{"formula": "alpha-aluminum(III) oxide", "case": "As(O) center, μ_tot(q = +5) = 0 μB, μ_tot(q = +4) = 1 μB", "xc": "DFT (r2SCAN)", "remark": "it has rearranged away from the named sites; an unsure charge correction; such values missed their lab check", "relaxation energy in charge state +5, from the equilibrium geometry of charge state +4 [eV]": 1.19, "dimensionless Huang–Rhys coupling constant S for the defect relaxing in charge state +5 from its charge +4 geometry": 20, "effective phonon energy at charge +5, +5/+4 configuration coordinate [meV]": 50, "relaxation energy in charge state +4, from the equilibrium geometry of charge state +5 [eV]": 1.24, "dimensionless Huang–Rhys coupling constant S for the defect relaxing in charge state +4 from its charge +5 geometry": 20, "effective phonon energy at charge +4, +5/+4 configuration coordinate [meV]": 52}
{"formula": "4H-SiC", "sg": "P63mc", "case": "B on C's site next to a vacancy of C, on the quasi-cubic site of C and the quasi-cubic site of C, net spin 0 μB at charge +1 and 1 μB at charge 0", "xc": "DFT (r2SCAN)", "remark": "such values missed their lab check", "relaxation energy in charge state +1, from the equilibrium geometry of charge state 0 [eV]": 0.58, "dimensionless Huang–Rhys coupling constant S for the defect relaxing in charge state +1 from its charge 0 geometry": 13, "effective phonon energy at charge +1, +1/0 configuration coordinate [meV]": 39, "relaxation energy in charge state 0, from the equilibrium geometry of charge state +1 [eV]": 0.54, "dimensionless Huang–Rhys coupling constant S for the defect relaxing in charge state 0 from its charge +1 geometry": 13, "effective phonon energy at charge 0, +1/0 configuration coordinate [meV]": 38}
{"formula": "β-trisilicon tetranitride", "case": "O(i)–Hf(Si) complex, μ_tot(q = -1) = 1 μB, μ_tot(q = -2) = 0 μB, q = -2 in a metastable atomic configuration", "xc": "DFT (r2SCAN)", "remark": "one charge is never the lowest (negative U); such values missed their lab check", "relaxation energy in charge state -1, from the equilibrium geometry of charge state -2 [eV]": 0.97, "dimensionless Huang–Rhys coupling constant S for the defect relaxing in charge state -1 from its charge -2 geometry": 25, "effective phonon energy at charge -1, -1/-2 configuration coordinate [meV]": 32, "relaxation energy in charge state -2, from the equilibrium geometry of charge state -1 [eV]": 1.43, "dimensionless Huang–Rhys coupling constant S for the defect relaxing in charge state -2 from its charge -1 geometry": 38, "effective phonon energy at charge -2, -1/-2 configuration coordinate [meV]": 33}
{"formula": "wurtzite gallium mononitride", "case": "Vac(Ga)–Be(Ga) complex, μ_tot(q = +2) = 2 μB, μ_tot(q = +1) = 1 μB", "xc": "HISS", "remark": "the same atoms are lower as another defect; such values missed their lab check", "relaxation energy in charge state +2, from the equilibrium geometry of charge state +1 [eV]": 0.76, "dimensionless Huang–Rhys coupling constant S for the defect relaxing in charge state +2 from its charge +1 geometry": 18, "effective phonon energy at charge +2, +2/+1 configuration coordinate [meV]": 37, "relaxation energy in charge state +1, from the equilibrium geometry of charge state +2 [eV]": 0.77, "dimensionless Huang–Rhys coupling constant S for the defect relaxing in charge state +1 from its charge +2 geometry": 18, "effective phonon energy at charge +1, +2/+1 configuration coordinate [meV]": 38}
{"formula": "anatase titanium(IV) oxide", "sg": "I41/amd, No. 141", "case": "N(O) center, μ_tot(q = 0) = 1 μB, μ_tot(q = -1) = 0 μB", "xc": "HISS", "remark": "one charge is never the lowest (negative U); such values missed their lab check", "relaxation energy in charge state 0, from the equilibrium geometry of charge state -1 [eV]": 1.30, "dimensionless Huang–Rhys coupling constant S for the defect relaxing in charge state 0 from its charge -1 geometry": 22, "effective phonon energy at charge 0, 0/-1 configuration coordinate [meV]": 54, "relaxation energy in charge state -1, from the equilibrium geometry of charge state 0 [eV]": 1.31, "dimensionless Huang–Rhys coupling constant S for the defect relaxing in charge state -1 from its charge 0 geometry": 21, "effective phonon energy at charge -1, 0/-1 configuration coordinate [meV]": 59}
{"formula": "diamond (carbon)", "case": "H(i)–As(C) complex, μ_tot(q = +2) = 0 μB, μ_tot(q = +1) = 1 μB", "xc": "DD-r2SCAN", "remark": "the pair isn't bound at some charges; such values missed their lab check", "relaxation energy in charge state +2, from the equilibrium geometry of charge state +1 [eV]": 0.42, "dimensionless Huang–Rhys coupling constant S for the defect relaxing in charge state +2 from its charge +1 geometry": 7.2, "effective phonon energy at charge +2, +2/+1 configuration coordinate [meV]": 59, "relaxation energy in charge state +1, from the equilibrium geometry of charge state +2 [eV]": 1.79, "dimensionless Huang–Rhys coupling constant S for the defect relaxing in charge state +1 from its charge +2 geometry": 17, "effective phonon energy at charge +1, +2/+1 configuration coordinate [meV]": 104}
{"formula": "baddeleyite-type hafnium(IV) oxide", "case": "Lu(Hf)–Lu(Hf) complex, μ_tot(q = 0) = 0 μB, μ_tot(q = -1) = 1 μB, q = -1 in a metastable atomic configuration", "xc": "DD-r2SCAN", "remark": "one charge is never the lowest (negative U); such values missed their lab check", "relaxation energy in charge state -1, from the equilibrium geometry of charge state 0 [eV]": 4.53}
{"formula": "HfZrO4", "sg": "Pc", "case": "F on O's site next to interstitial H, on the O site with 1 Hf + 2 Zr neighbours at a mean 2.11 Å, net spin 1 μB at charge +1 and 0 μB at charge 0, in a metastable form at charge 0", "xc": "HISS", "remark": "one charge is never the lowest (negative U); from an extrapolated curve; such values missed their lab check", "relaxation energy in charge state 0, from the equilibrium geometry of charge state +1 [eV]": 1.39, "dimensionless Huang–Rhys coupling constant S for the defect relaxing in charge state 0 from its charge +1 geometry": 44}
{"formula": "bixbyite diindium trioxide", "case": "Se(O) center, μ_tot(q = +6) = 0 μB, μ_tot(q = +5) = 1 μB", "xc": "DD-r2SCAN", "remark": "it has rearranged away from the named sites; one charge is never the lowest (negative U); an unsure charge correction; from an extrapolated curve; such values missed their lab check", "relaxation energy in charge state +5, from the equilibrium geometry of charge state +6 [eV]": 2.25}
{"formula": "monoclinic gallium sesquioxide", "case": "Vac(O)–Ti(Ga) complex, 6 O around the Ga site (mean 2.00 Å) and 3 Ga around the O site (mean 1.87 Å), M = 0 μ_B for charge +1, 1 μ_B for charge 0", "xc": "DFT (r2SCAN)", "remark": "the pair isn't bound at some charges; from an extrapolated curve; such values missed their lab check", "relaxation energy in charge state 0, from the equilibrium geometry of charge state +1 [eV]": 0.99, "dimensionless Huang–Rhys coupling constant S for the defect relaxing in charge state 0 from its charge +1 geometry": 25}
{"formula": "zinc blende gallium monophosphide", "sg": "F-43m, No. 216", "case": "Ir(Ga) center, μ_tot(q = +2) = 0 μB, μ_tot(q = +1) = 1 μB", "xc": "DD-r2SCAN", "remark": "such values missed their lab check", "relaxation energy in charge state +2, from the equilibrium geometry of charge state +1 [eV]": 0.17, "dimensionless Huang–Rhys coupling constant S for the defect relaxing in charge state +2 from its charge +1 geometry": 8.9, "effective phonon energy at charge +2, +2/+1 configuration coordinate [meV]": 18, "relaxation energy in charge state +1, from the equilibrium geometry of charge state +2 [eV]": 0.19, "dimensionless Huang–Rhys coupling constant S for the defect relaxing in charge state +1 from its charge +2 geometry": 9.2, "effective phonon energy at charge +1, +2/+1 configuration coordinate [meV]": 19}
{"formula": "wurtzite zinc monoxide", "sg": "P63mc, No. 186", "case": "vanadium incorporated on the zinc sublattice, μ_tot(q = +3) = 0 μB, μ_tot(q = +2) = 1 μB", "xc": "DD-r2SCAN", "remark": "such values missed their lab check", "relaxation energy in charge state +3, from the equilibrium geometry of charge state +2 [eV]": 1.12, "dimensionless Huang–Rhys coupling constant S for the defect relaxing in charge state +3 from its charge +2 geometry": 27, "effective phonon energy at charge +3, +3/+2 configuration coordinate [meV]": 39, "relaxation energy in charge state +2, from the equilibrium geometry of charge state +3 [eV]": 1.22, "dimensionless Huang–Rhys coupling constant S for the defect relaxing in charge state +2 from its charge +3 geometry": 29, "effective phonon energy at charge +2, +3/+2 configuration coordinate [meV]": 39}
{"formula": "zinc blende gallium monoarsenide", "case": "Vac(As)–Te(As) complex, μ_tot(q = +2) = 0 μB, μ_tot(q = +1) = 1 μB", "xc": "DFT (r2SCAN)", "remark": "one charge is never the lowest (negative U); such values missed their lab check", "relaxation energy in charge state +2, from the equilibrium geometry of charge state +1 [eV]": 0.41, "relaxation energy in charge state +1, from the equilibrium geometry of charge state +2 [eV]": 0.45}
{"formula": "α-quartz silicon(IV) oxide", "case": "Na(i)–Hf(Si) complex, μ_tot(q = +1) = 0 μB, μ_tot(q = 0) = 1 μB", "xc": "DFT (r2SCAN)", "remark": "one charge is never the lowest (negative U); such values missed their lab check", "relaxation energy in charge state +1, from the equilibrium geometry of charge state 0 [eV]": 1.57, "dimensionless Huang–Rhys coupling constant S for the defect relaxing in charge state +1 from its charge 0 geometry": 58, "effective phonon energy at charge +1, +1/0 configuration coordinate [meV]": 22, "effective phonon energy at charge 0, +1/0 configuration coordinate [meV]": 25, "emission bandwidth at 0 K for hole capture by a center of charge 0 [eV]": 0.61}
{"formula": "rock salt magnesium monoxide", "case": "vanadium incorporated on the magnesium sublattice, μ_tot(q = +3) = 0 μB, μ_tot(q = +2) = 1 μB", "xc": "hybrid DFT (HSE06)", "remark": "such values missed their lab check", "relaxation energy in charge state +3, from the equilibrium geometry of charge state +2 [eV]": 1.10, "dimensionless Huang–Rhys coupling constant S for the defect relaxing in charge state +3 from its charge +2 geometry": 14, "effective phonon energy at charge +3, +3/+2 configuration coordinate [meV]": 71, "relaxation energy in charge state +2, from the equilibrium geometry of charge state +3 [eV]": 1.13, "dimensionless Huang–Rhys coupling constant S for the defect relaxing in charge state +2 from its charge +3 geometry": 15, "effective phonon energy at charge +2, +3/+2 configuration coordinate [meV]": 69}
{"formula": "diamond cubic Si", "sg": "Fd-3m", "case": "Zn on Si's site next to interstitial C, net spin 0 μB at charge 0 and 1 μB at charge -1, in a metastable form at charge -1", "xc": "HISS", "remark": "it has rearranged away from the named sites; the same atoms are lower as another defect; one charge would lose its carrier to a band; such values missed their lab check", "relaxation energy in charge state 0, from the equilibrium geometry of charge state -1 [eV]": 0.11, "dimensionless Huang–Rhys coupling constant S for the defect relaxing in charge state 0 from its charge -1 geometry": 9.2, "effective phonon energy at charge 0, 0/-1 configuration coordinate [meV]": 11, "effective phonon energy at charge -1, 0/-1 configuration coordinate [meV]": 12, "emission bandwidth at 0 K for hole capture by a center of charge -1 [eV]": 0.08}